{"formula": "MoRh2Al", "sg": "P4/mmm", "xc": "r2SCAN", "θD^el [K]": 525.5}
{"formula": "Ba2Bi2O2Te3", "sg": "C2/m", "xc": "PBEsol", "θD^el [K]": 182.7}
{"formula": "KRhSe2", "sg": "P-3m1", "xc": "PBEsol", "θD^el [K]": 277.7}
{"formula": "MoPtNi2", "sg": "I-4m2", "xc": "PBEsol", "θD^el [K]": 408.8}
{"formula": "TiAgGa", "sg": "Amm2", "xc": "PET-OMat-S (machine-learned potential)", "θD^el [K]": 341.2}
{"formula": "TiAl2Si", "sg": "I-4m2", "xc": "PBEsol", "θD^el [K]": 690.7}
{"formula": "HfIn2Zn", "sg": "I-4m2", "xc": "HSE06", "θD^el [K]": 271.3}
{"formula": "Nb3C2", "sg": "C2/m", "xc": "PBEsol", "θD^el [K]": 579.5}
{"formula": "CaSn2Te3", "sg": "P-3m1", "xc": "PBEsol", "θD^el [K]": 223.6}
{"formula": "Ga2AlN2P", "sg": "Imm2", "xc": "PET-MAD-S 1.6 (machine-learned potential)", "θD^el [K]": 583.8}
{"formula": "BeZn4SSe4", "sg": "R3m", "xc": "HSE06", "θD^el [K]": 313.6}
{"formula": "MgCd4S5", "sg": "I-4m2", "xc": "PBEsol", "θD^el [K]": 233.8}